Simulation summary

| Formula | Case | Theory | Remark | Result |
|---|---|---|---|---|
| bare Si(001)-2×1 | band of the symmetric Si-Cl stretch of Cl bonded to Si (mixed with the Si-Si stretch of SiH bonded to two Cl and Si; one mode per cell) at the reacting site after the step SiH2Cl2(g) → SiHCl2* + H* (at the two atoms of one dimer (bare Si and bare Si)), 2.4 nm² per periodic cell | r2SCAN+rVV10 | the product may have lower forms | harmonic vibrational frequency 537 cm-1 |
| alpha-Al₂O₃ | native oxygen interstitial neighboring aluminum-site carbon, charge -3, C1 symmetry, local vibrational mode: the 2nd highest of 3, mainly a stretch of O-C | r2SCAN | its lab check passed, but had no case like this | harmonic frequency 1553 cm-1; harmonic LVM frequency (defect carbon as ¹³C instead of ¹²C) 1515 cm-1; harmonic vibrational frequency with ¹⁸O substituted for ¹⁶O at the defect O atom 1550 cm-1; harmonic LVM frequency with one ¹⁶O located 1.27 Å from the defect C replaced by ¹⁸O 1525 cm-1 |
| OH-terminated amorphous SiO₂ (4.1 OH nm⁻²) | band of the antisymmetric deformation of CH3 bonded to O (4 modes per cell) at the reacting site after the step O-H* + SiPh(OMe)3 → O-SiPh(OMe)2* + MeOH, 1.5 nm² per periodic cell | PBEsol | such values missed their lab check in r2SCAN+rVV10; one small patch, and a learned potential made the glass; the product may have lower forms | intensity-weighted band centre (harmonic) 1426 cm-1 |
| germanium (100)-(2×1) surface with one OH group and one hydrogen atom per dimer and the groups lined up on one side of the row | band of the torsion of CH3 bonded to C (mixed with the skeletal bend at N bonded to two C and Hf; 2 modes per cell) at the reacting site after the step O-H* + Hf(NEtMe)4 → O-Hf(NEtMe)3* + HNEtMe, 1.3 nm² per periodic cell | PBEsol | the product may have lower forms | intensity-weighted band centre (harmonic) 302 cm-1 |